Simulation summary

Crystal & Space group & Theory & Calculated band gap [eV] \\
\hline
tetragonal U$_{2}$GeN$_{2}$ & I4/mmm & PBE & 0.00 \\